Calculated properties

rutile stannic oxide (space group P42/mnm), N-Zn pair (N_O–Zn_Sn), charge -2, spin 1/2, about C2v symmetry, nucleus: Sn with 6 O at 2.02 to 2.07 Å, 4.72 Å from the atom with the most spin
functional: r2SCAN on HSE06 geometries
remark: the isotropic part lacks core polarization
isotropic component of the tin-119 hyperfine tensor: 55.8 MHz
axial component b of the tin-119 hyperfine tensor (A∥ = A_iso + 2b): 0.88 MHz